DFT results

the fluorine–hafnium neutral-atom pair in isolation (head-on approach along the lowest potential curve found, at the stated c.m. energy) was studied in scalar-relativistic MP2 (remark: not checked against measurements; lacks spin-orbit coupling, which matters here), where its r_min(E = 1 eV) equals 1.374 Å, its r_min(E = 3 eV) equals 1.339 Å, its r_min(E = 10 eV) equals 1.247 Å, its r_min(E = 30 eV) equals 1.098 Å and its r_min(E = 100 eV) equals 0.883 Å.
a free-standing (110) slab of polar orthorhombic (Pca21) HfO2 with 8 cation layers (polar axis along c, 1 HF adsorbed on each surface per 36 Å² cell) was studied in r²SCAN+rVV10 (remark: not checked against measurements; sensitive to the arrangement of H), where its absolute electrostatic potential energy difference between the vacuum regions on either side of the slab equals 0.00 eV and its ionisation energy change ΔIE from the bare film (bulk band-edge reference, two-face average) equals 1.41 eV.
polar orthorhombic ZrO2 doped with 6.25% Y (cation-site basis) with both compensating (1.56%) and uncompensated (3.12%) vacancies on the O sites (cell and ions relaxed to zero stress, single Zr30Y2O61 SQS cell) was studied in DFT-r2SCAN (remark: not checked against measurements), where its mean static k value at fixed strain equals 26.5, its mean optical dielectric constant equals 5.36, its static k value along the long a-axis at fixed strain equals 22.2, its ε_22(0), electronic plus ionic, at fixed strain equals 27.7 and its static dielectric constant along the polar c axis at fixed strain equals 29.5.
The reaction [C2F3O2]* + Ru(EtCp)2 → EtCp* + [C2F3O2]Ru(EtCp) (Ru(EtCp)2 = bis(ethylcyclopentadienyl)ruthenium) at a full inhibitor layer of CF3COOH (bound by CF3COOH + OH* → C2O2F3* + H2O; 3.4 per nm²) on amorphous SiO2 with 4.1 OH per nm² (1.45 nm² cell) was studied in rev-vdW-DF2//r²SCAN+rVV10 (remark: not checked against measurements; from a constrained structure, not a true saddle; one patch of a glass that a learned potential made; the slab has a lower form), where its TS energy relative to separated reactants equals 2.66 eV.
Cl⁻ production by DEA to gas-phase NbCl5(PH3) with NbCl4(PH3) as the neutral fragment was studied in PBE0-D3(BJ)//ωB97X-D3(BJ) (remark: not checked against measurements), where its thermochemical onset at 0 K equals -0.61 eV.
Within CCSD(T)//ωB97X-D3(BJ), the gas-phase dissociative ionization e⁻ + In(vinyl)2 → In(vinyl) + C2H3⁺ + 2 e⁻ (remark: not checked against measurements) is found to have a thermochemical onset at 0 K of 9.97 eV.
gaseous Si2Br6⁺ (doublet, cation of: hexabromodisilane) was studied in ωB97X-D3(BJ), where its d(Si-Br) equals 2.143 Å and its silicon–silicon distance equals 2.597 Å.
Within DFT (LDA), wurtzite ZnO with Na on 16.7% of the cation sites and Al on 16.7% of the cation sites (stress-free, one quasi-random Zn32Na8Al8O48 cell) (remark: not checked against measurements) is found to have a cell parameter a of 3.220 Å and a c of 5.132 Å.
A Ga atom (bonded to 5 O; 3.22 Å from the defect) at interstitial H (charge -1; as H on metal; nearest metals Zn at 1.7 Å, Zn at 1.7 Å, Ga at 2.5 Å, Zn at 3.0 Å and Ga at 3.2 Å) in amorphous multicomponent oxide with In, Ga and Zn cations in a mole ratio of 1:1:2 was studied in DFT-r2SCAN (remark: not checked against measurements; a learned potential made the glass; usually not the lowest form at this charge; without the cell's charged background, about 0.2 eV higher per unit of positive charge; with the core hole its sign may differ), where its initial-state Ga 1s binding energy relative to the average for gallium in the defect-free film equals -0.27 eV and its change in the atom's initial-state Ga 1s binding energy on introducing the defect equals -0.19 eV.
Within r²SCAN+rVV10, an isolated ZnO(10-10) slab of 6 cation planes built from the P6_3mc wurtzite phase (double-sided adsorption, 2 HCl per side per (2×1) cell of 34 Å²) (remark: not checked against measurements; sensitive to the arrangement of H) is found to have an absolute electrostatic potential energy difference between the vacuum regions on either side of the slab of 0.00 eV and an ionisation energy change ΔIE from the bare film (bulk band-edge reference, two-face average) of 1.36 eV.
An O atom (bonded to 4 In; 3.47 Å from the defect) at an O vacancy (charge 0; the missing O was bonded to 2 In and 1 Ga; nearest metals Ga at 1.6 Å, In at 1.9 Å, In at 2.6 Å, In at 3.5 Å and In at 3.7 Å) in amorphous multicomponent oxide with In, Ga and Zn cations in a mole ratio of 3:1:1 was studied in HSE06 on r²SCAN geometries (remark: such values missed their lab check; a learned potential made the glass; it may ionize in a larger cell), where its oxygen-17 quadrupolar coupling C_Q equals 2.71 MHz.
P replacing B in zinc-blende BAs (uncharged) was studied in DFT-r2SCAN (remark: rough, as its electronic state depends on the k-points), where its on-site force constant of P along the softest direction equals 12.7 eV/Å², its intermediate principal value of the onsite force-constant tensor Φ_ii of the phosphorus atom equals 12.7 eV/Å² and its on-site force constant of P along the stiffest direction equals 14.0 eV/Å².
The C–Au complex (C_{i}–Au_{Si}) in Si (charge -2, spin 1/2, about Cs symmetry, nucleus: Au with 5 Si at 2.42 to 2.52 Å, part of the defect, 3.48 Å from the atom with the most spin) was studied in DD-PBE0 on HSE06 geometries (remark: transition-metal guests' couplings missed their lab check; another electronic state than HSE06's), where its isotropic hyperfine parameter a for ¹⁹⁷Au equals -12.3 MHz and its axial hyperfine constant b of the ¹⁹⁷Au nucleus (where A∥ = a + 2b) equals 9.82 MHz.
the electron-impact fragmentation of SbFCl gas into the cation SbCl⁺ and the atomic anion F⁻ was studied in ωB97M-V//ωB97X-D3(BJ) (remark: not checked against measurements), where its thermochemical onset at 0 K equals 9.37 eV.
Within HSE06 on r²SCAN geometries, an O atom (bonded to 3 In and 1 Ga at 1.95 to 2.51 Å) in amorphous InGaO_x (In/Ga = 3/1) (defect-free quenched configuration #4) (remark: such values missed their lab check; a learned potential made the glass) is found to have an oxygen-17 quadrupolar coupling C_Q of 3.94 MHz.
Within B3LYP-D4/C-PCM, the third transition state in the aqueous cleavage of the Sn-O bond of Sn(OH)3-OGa(OH)2(H2O) (a cluster model of an oxide of In, Ga, Zn or Sn, such as IGZO or ITO) by oxalic acid (3 further explicit waters, etchant at 1 mol/L, a path on which the metal first binds the new group; at this point: Sn-O breaks) is found to have a d(Sn–O) for the bond to the leaving group of 3.615 Å and a modulus of the imaginary frequency ω_i of 69 1/cm.
Within LAK on r²SCAN geometries, an O atom (bonded to 2 In and 1 Ga; 2.92 Å from the defect) at an O vacancy holding one H (charge -1; as H on metal; the missing O was bonded to 2 Ga and 2 Zn; nearest metals Ga at 1.8 Å, Zn at 2.5 Å, Ga at 2.9 Å, In at 3.3 Å and Zn at 3.5 Å) in low-density amorphous InGaZnO4 (5.24 g/cm³) (remark: such values missed their lab check; a learned potential made the glass; it may ionize in a larger cell; metals trap two of the electrons, and in HSE06 such forms are almost never as stable as charge +1; includes a lasting rearrangement of the glass; the sign means little, as η is near 1) is found to have an oxygen-17 quadrupolar coupling C_Q of -3.51 MHz.
Within RPBE//rev-vdW-DF2, adsorbed Mo(NH)(CO)2 on β-phase Mo2N(001) with a mixed Mo–N termination (remark: the same calculation in rev-vdW-DF2 missed its lab check) is found to have an E_form (ref. Mo(s), CH4(g), H2O(g), NH3(g), H2(g)) of 3.79 eV.
F at a vacancy trap site in W (Im-3m, #229) (equilibrated vacancies, P_F2 = 1 bar, provided no compound phase forms) was studied in RPBE on rescaled r²SCAN geometries (remark: not checked against measurements), where its base-10 logarithm of the solid solubility of fluorine at 100 °C in atoms per matrix atom equals -36.7, its base-10 logarithm of the solid solubility of fluorine at 400 °C in atoms per matrix atom equals -21.6 and its base-10 logarithm of the solid solubility of fluorine at 800 °C in atoms per matrix atom equals -14.6.
a parallel bilayer of WSi2N4 in AbBcBbA BcCaCcB stacking (sites lettered from the bottom, anions in capitals, in an applied vertical field D/ε0, positive upward, atoms held fixed) was studied in HSE06 on r²SCAN+rVV10 geometries (remark: not checked against measurements), where its calculated E_gap under a -2 V/nm applied field equals 2.122 eV, its calculated E_gap under a 0 V/nm applied field equals 2.597 eV and its calculated E_gap under a 2 V/nm applied field equals 2.378 eV.
Within r²SCAN+rVV10, Sn(OMe)4 adsorbed on hydroxylated α-Al2O3(0001), with 15.3 bridging OH per nm² (associative (non-dissociative) adsorption at 0.73 nm⁻²) is found to have an adsorption-induced deformation energy of the surface of 0.70 eV, an adsorbate contribution to the deformation energy of 1.52 eV, an interaction energy of adsorbate and substrate frozen in their adsorbed geometries of -4.30 eV and a non-local van der Waals contribution to the adsorption energy of -0.65 eV.
Within harmonic transition-state theory on rev-vdW-DF2, BHOC(CH3)(CHC(CH3)(O))(a) → BOC(CH3)(CHC(CH3)(O))(a) + H(a) on copper(111) (remark: this method missed its lab check on barriers) is found to have a log10 of the forward rate constant in s⁻¹ at 200 °C of 10.0, a log10 of the forward rate constant in s⁻¹ at 300 °C of 10.6, a log10 of the forward rate constant in s⁻¹ at 400 °C of 11.1 and a 300 °C reverse rate constant per site at unit coverages, log10(k/s⁻¹) of 10.2.
SbHCl⁺ formation from gas-phase SbH2Cl (e⁻ + SbH2Cl → SbHCl⁺ + H + 2e⁻) was studied in B2GP-PLYP-D3(BJ)//ωB97X-D3(BJ) (remark: not checked against measurements), where its thermochemical onset at 0 K equals 11.04 eV.
Within r²SCAN+rVV10 on rescaled rev-vdW-DF2 geometries, Si-terminated MnP-type RhSi(011) with one Si atom replaced by Mg at a depth of 4.2 Å (lattice parameters b < a < c) (remark: the same calculation in rev-vdW-DF2 missed its lab check on pure metals) is found to have an energy to replace one silicon atom with magnesium using the elemental solids as reservoirs of 1.63 eV.
gaseous [MoI5]2 was studied in ωB97M-V//PBE0-D3(BJ) (remark: spin-contaminated; a ground state's spin is unsure), where its spin multiplicity 2S+1 of the electronic ground state equals 3.
The band of the bend of OH bonded to Hf and three Mg (the lower in wavenumber of 2 such; one mode per cell) at the reacting site after the step O-H* + HfCl4 → O-HfCl3* + HCl on hydroxylated MgO(111), with 13.1 bridging OH per nm² (0.9 nm² cell) was studied in DFT-PBEsol (remark: not checked against measurements; the product may have lower forms), where its integrated IR absorption intensity per cell, polarised along the surface normal equals 0.0 km/mol.
solid Sn(C9H15N2Si)Cl3 (C9H15N2Si has SMILES Cc1cccc([N-][Si](C)(C)C)n1) (molecular crystal, space group P-1, Z = 4 in the primitive cell) was studied in rev-vdW-DF2, where its mean Sn–Cl bond distance equals 2.378 Å, its mean Sn–N bond distance equals 2.179 Å, its shortest intermolecular Cl···C distance equals 3.38 Å, its shortest intermolecular Cl···H distance equals 2.84 Å, its shortest H···H contact between neighboring molecules equals 2.27 Å and its shortest intermolecular Sn···Cl distance equals 3.90 Å.
a C DB backed by three Si atoms near the interface of SiO2 with the polar faces of 4H-SiC, interface model 3 (0.8 Å into the 4H-SiC from interface 2, the C face, (000-1), of 4H-SiC against SiO2, total charge 0, reaction: C• + H2 → C-H + H) was studied in HISS + transition-state theory with a kT/h prefactor (remark: one path at one site in one model; the same calculation in HSE06 missed its lab check), where its base-10 logarithm of the reverse rate constant (s⁻¹) including zero-point energy at 125 °C equals 9.4 and its base-10 logarithm of the reverse rate constant (s⁻¹) including zero-point energy at 400 °C equals 11.1.
An ordered monolayer of the carboxylic acid C7H6O2 (R-COOH → RCOO* + ½ H2, R = phenyl) on Mo(110) (clean surface) (1-molecule cell, 3.58 molecules/nm²) was studied in r²SCAN+rVV10 on rev-vdW-DF2 geometries (remark: not checked against measurements; a carboxylate has bent over, and binds through its carbon too), where its per-molecule reaction energy ΔE_r (from the uncoated surface and gaseous reactant, ΔE_r < 0 favorable) equals -2.84 eV.
Within scalar-relativistic r²SCAN, the aluminum–technetium neutral-atom pair in isolation (for the lowest-energy unrestricted determinant found) is found to have an expectation value of the total spin-squared operator S² at r = 0.2 Å of 2.00, an expectation value of the total spin-squared operator S² at r = 0.25 Å of 2.00, an expectation value of the total spin-squared operator S² at r = 0.3 Å of 2.00, an expectation value of the total spin-squared operator S² at r = 0.35 Å of 2.00, an expectation value of the total spin-squared operator S² at r = 0.4 Å of 0.00 and an expectation value of the total spin-squared operator S² at r = 0.45 Å of 0.00.
Within RPBE + transition-state theory with r²SCAN vibrations, Al on La's site paired with one La vacancy in Al2La (Fd-3m) (remark: the same calculation in r2SCAN missed its lab check on diffusion in compounds) is found to have a log10(D_defect / cm² s⁻¹) at 300 °C of -13.9.
Within LAK on r²SCAN geometries, an In atom (bonded to 5 O; 2.53 Å from the defect) at an O vacancy holding one H (charge +1; as H on metal; the missing O was bonded to 3 In and 1 Zn; nearest metals Zn at 1.8 Å, In at 2.1 Å, In at 2.5 Å, In at 2.6 Å and Zn at 3.6 Å) in amorphous multicomponent oxide with In, Ga and Zn cations in a mole ratio of 3:1:2 (remark: such values missed their lab check, which had only other elements; a learned potential made the glass) is found to have a nuclear quadrupole interaction constant C_Q(¹¹⁵In) of -160 MHz.